DFT results

When a 2-atom Mn cluster on hydroxylated monoclinic HfO2(-111), with 2.3 terminal OH and 2.3 bridging OH per nm² (lowest heaped or upright form) is calculated with r2SCAN+rVV10 (remark: its magnetic state differs between methods), the closest Mn···Mn contact within the cluster is 2.91 angstrom, the d_min to surface H is 2.18 angstrom, the qB(cluster) is 0.41 e, the net spin magnetisation of the cluster by Hirshfeld partitioning is 10.2 Bohr magnetons and the E_adh (vs. isolated cluster at its as-adsorbed geometry, positive if bound) is 1.21 eV. We ran r2SCAN+rVV10 on Mn_5 cluster on α-cristobalite SiO2(101) functionalized with F at 4.9 per nm² (lowest-energy non-flat-lying structure) and found that its closest Mn···Mn contact within the cluster is 2.55 angstrom, its d_min to surface F is 2.05 angstrom, its qB(cluster) is 1.22 e, its net spin magnetisation of the cluster by Hirshfeld partitioning is 5.2 Bohr magnetons and its E_adh (vs. isolated cluster at its as-adsorbed geometry, positive if bound) is 1.40 eV.